We ran r2SCAN+rVV10 on BCl3 on an a-SiO2 surface with an OH density of 4.1 nm⁻² (molecularly adsorbed at 0.69 per nm²) (remark: this method missed its lab check; one small patch, and a learned potential made the glass; the surface is metastable, as it has a lower form) and found that its adsorption energy (negative if bound) is -0.84 eV.
When CF4 adsorbate on NH2/NH-terminated β-Si3N4(0001) (6.0 NH2 nm⁻², 6.0 NH nm⁻²) (molecularly adsorbed at 0.67 per nm²) is calculated with ωB97M-V//r2SCAN+rVV10 (remark: not checked against measurements), the adsorption energy (negative if bound) is -0.20 eV.
We ran RPA@PBEsol//r2SCAN+rVV10 on SiCl4 on Si(111) terminated by one H atom per surface Si atom (molecularly adsorbed at 0.87 per nm²) (remark: not checked against measurements) and found that its adsorption energy (negative if bound) is -0.23 eV.
We ran RPBE-D3//r2SCAN+rVV10 on CHF3/hydroxylated m-ZrO2(-111), bridging OH density 4.5 nm⁻² (molecularly adsorbed at 0.75 per nm²) (remark: not checked against measurements) and found that its adsorption energy (negative if bound) is -0.37 eV.
When N2O on a-Al2O3 with 7.2 F per nm² (molecularly adsorbed at 0.90 per nm²) is calculated with HSE06-D3//r2SCAN+rVV10 (remark: not checked against measurements; one small patch, and a learned potential made the glass; the surface is metastable, as it has a lower form), the adsorption energy (negative if bound) is -0.56 eV.
We ran HSE06-D3//r2SCAN+rVV10 on SiMeCl3 adsorbed on Si0.5Ge0.5(100)-(2×1), with one H on each dimer atom (coverage 0.82 per nm², intact) (remark: not checked against measurements; one random arrangement of the alloy) and found that its adsorption energy (negative if bound) is -0.49 eV.
We ran RPBE//rev-vdW-DF2 on Ru(Me-amd)2(CO)2 adsorbed on Ru(10-15) (Me-amd: N,N'-dimethylacetamidinate) (remark: the same calculation in rev-vdW-DF2 missed its lab check; some starts fell apart, so it may be short-lived) and found that its adsorption energy E_ads (negative = bound) is -1.88 eV and its formation energy referenced to solid Ru and gas-phase CH4, NH3, H2O and H2 is 13.36 eV.
When tBuOH adsorbed on amorphous HfO2 with 6.7 OH per nm² (molecularly adsorbed at 0.84 per nm²) is calculated with r2SCAN+rVV10 (remark: not checked against measurements; one small patch, and a learned potential made the glass), the adsorption energy (negative if bound) is -1.22 eV.
When NH3 on Cp-precovered Mo(110) (2.3 Cp/nm²) (supercell area of 1.75 nm²) is calculated with rev-vdW-DF2 (remark: this method missed its lab check on clean surfaces), the adsorption energy E_ads (negative = bound) is -0.84 eV.
When AlMe3 adsorbed on GaAs(100)-(2×2), ending in As dimers with one H each (molecularly adsorbed at 0.78 per nm²) is calculated with ωB97M-V//r2SCAN+rVV10 (remark: not checked against measurements; counts from the monomer, though the vapour can be largely dimers), the adsorption energy (negative if bound) is -0.95 eV.
When (2,4-dimethylpentadienyl)(ethylcyclopentadienyl)ruthenium adsorbed on TiN(111), with a full layer of NH in the places of the next N (molecularly adsorbed at 1.08 per nm²) is calculated with r2SCAN+rVV10 (remark: not checked against measurements; an idealized termination), the adsorption energy (negative if bound) is -0.91 eV.
We ran RPA+rSE@PBEsol//r2SCAN+rVV10 on AlMe2Cl adsorbed on bare wurtzite ZnO(10-10) (molecularly adsorbed at 0.75 per nm²) (remark: not checked against measurements; counts from the monomer, though the vapour can be largely dimers; at best metastable, as a reacted form is lower in r2SCAN+rVV10) and found that its adsorption energy (negative if bound) is -2.69 eV.
We ran optB88-vdW//rev-vdW-DF2 on Ir(Me-amd)(CO)2 adsorbed on Ir(111) (Me-amd: N,N'-dimethylacetamidinate) (remark: the same calculation in rev-vdW-DF2 missed its lab check) and found that its adsorption energy E_ads (negative = bound) is -3.36 eV and its formation energy referenced to solid Ir and gas-phase CH4, NH3, H2O and H2 is 5.38 eV.
We ran rev-vdW-DF2 on BH2Cl adsorbed on the Rh(211) surface (remark: this method missed its lab check) and found that its adsorption energy E_ads (negative = bound) is -2.53 eV and its E_form (ref. BH3(g), HCl(g), H2(g)) is -3.48 eV.
We ran RPBE//rev-vdW-DF2 on Co(iPr-dad)2 adsorbed on Si-terminated CoSi2(111) precovered with 4.0 I per nm² (1.49 nm² cell, iPr-dad: 1,4-diisopropyl-1,4-diazabutadiene) (remark: the same calculation in rev-vdW-DF2 missed its lab check on clean surfaces) and found that its adsorption energy E_ads (negative = bound) is 0.78 eV and its shift in adsorption energy vs. the clean surface (positive if weaker) is 0.37 eV.
We ran rev-vdW-DF2 on HCOOH on the 0.5 ML threefold-O (2×1) precovered W(110) surface (molecularly adsorbed at 0.88 per nm²) (remark: not checked against measurements; at best metastable, as a reacted form is lower in r2SCAN+rVV10) and found that its adsorption energy (negative if bound) is -1.06 eV.